First-principles data

Ta₂AuAl (P4mm, #99), (110) surface, slab thickness = 6.0 Å / HSEsol / vacuum work function 4.6 eV
La4Au3Pb (Pmm2) / HSE12s / computed E_gap 0.0 eV
Mg₂B (P-3m1, #164) / PBEsol / DOS within ~0.2 eV of E_F 0.296 states/eV per atom / Hill-averaged shear modulus G_H 42.78 GPa / Hill-averaged Young's modulus 105.4 GPa / elastic constant C11 181.2 GPa / elastic constant C12 31.61 GPa / elastic constant C13 21.98 GPa
SC16 GaAs (Pa-3, #205), chlorine-on-arsenic substitution, 1/16 substitution / r2SCAN0 / computed widest band gap in the vicinity of the Fermi level 1.301 eV / computed gap between the highest occupied and lowest unoccupied levels 1.301 eV; vs lab value: undoped GaAs (F-43m): band gap = 1.42 eV (300 K)
BaCu2P2 (I4/mmm) / PBEsol / elastic constant C33 80.56 GPa / elastic constant C44 53.62 GPa / Voigt-Reuss-Hill Poisson ratio ν_VRH 0.273 / longitudinal sound velocity v_l (polycrystalline) 4.680 km s⁻¹ / transverse sound velocity v_t of the polycrystalline aggregate 2.617 km s⁻¹ / elastic-constant Debye temperature T_D 328.6 K
Y₃ScAl₄ (Im-3m, #229) / MN15-L / DOS within ~0.4 eV of E_F 0.357 states/eV per atom
Sc3Ga2N5 (Immm), (010) surface, 4.4 Å film / HISS / computed E_gap 3.0 eV
Ba₄Mg₃Ag (P4/mmm, #123), gold-on-magnesium substitution (14-fold site), 1/12 substitution / HSE06 / substitutional energy -1.0 eV
MgPt₆Bi (P4/mmm, #123), silver-on-platinum substitution (next to 4 Mg and 8 Pt), 1/24 substitution / r2SCAN+rVV10 / substitutional energy 0.6 eV
Sn₄As₃S (Cmmm, #65), neutral tin-on-arsenic antisite defect (site 1 of 2), 32-atom cell, μ_i = μ_i(pure element) / r2SCAN / defect formation enthalpy ΔH_f 0.9 eV
LaScAl4 (F-43m), Zr substituting for La, 12.5% Zr / r2SCAN (remark: doubtful: the k-mesh, or the interpolation on it, may be too coarse) / DOS within ~0.4 eV of E_F 0.526 states/eV per atom
Hf₂TiSiGe (Pmc2₁, #26) / r2SCAN / E_form -0.8 eV atom⁻¹
TiSnPtS₆ (R3, #146), free-standing 2D crystal, 1 ML / rVV10 / orientationally averaged effective hole mass (harmonic average) 0.513 m_e
Ti₃TaAl₂N₂ (P3m1, #156), neutral tantalum-on-titanium antisite defect (site 2 of 3), 32-atom cell, μ_i = μ_i(pure element) / SCAN+rVV10 (remark: doubtful: it includes the strain energy of another functional's geometry) / defect formation enthalpy ΔH_f 1.0 eV
IrNi₅Zn₆ (Cmmm, #65) / HSE06 / DOS within ~0.4 eV of E_F 0.264 states/eV per atom
LaFe₃B₄O₁₂ (R32, #155) / r2SCAN+rVV10 (remark: not the ground state) / computed widest band gap in the vicinity of the Fermi level 1.517 eV / computed gap between the highest occupied and lowest unoccupied levels 1.517 eV
V₅RhPt₄ (P4/mmm, #123), (110) surface, slab thickness = 7.6 Å / PBEsol / DOS within ~0.2 eV of E_F 1.369 states/eV per atom
USeO₅ (P2₁/m, #11), phosphorus-on-oxygen substitution (site 1 of 3), 1/20 substitution / RS-DDH / computed widest band gap in the vicinity of the Fermi level 2.455 eV / computed gap between the highest occupied and lowest unoccupied levels 2.455 eV / cell spin magnetic moment 1 μ_B / largest local magnetic moment (spin contribution) 0.358 μ_B
CdZn2Se3 (I-4m2), Ag substituting for Cd, 1 in 5 / r2SCAN / unit cell dimension a 4.066 Å / length of lattice vector c 17.76 Å / average bond length at the dopant site (4 nearest neighbors) 2.603 Å / per-atom volume change ΔV/V_0 -0.682 %
NbAu₂Ag (R3m, #160) / PBEsol (remark: without LO-TO splitting) / highest-frequency Γ mode without LO–TO splitting 205 cm^-1
Pt₂Se₃Te, neutral vacant platinum site (next to 4 Se and 2 Te) in a sheet, 24-atom cell, μ_i = μ_i(pure element) / LDA (remark: doubtful: it includes the strain energy of another functional's geometry) / defect formation enthalpy ΔH_f 2.2 eV
Lu2TlF7 (Cmmm), (100) surface, 3.4 Å film / r2SCAN / specific surface energy 0.6 J/m^2
Ti₂MoNi (P4/mmm, #123), (110) surface, slab thickness = 8.7 Å / EAM (force field) / specific surface energy 1.7 J/m^2
Ag4Al (I4/m), (100) surface, 9.5 Å film / HSE06 (remark: doubtful: it includes the strain energy of another functional's geometry) / specific surface energy 1.0 J/m^2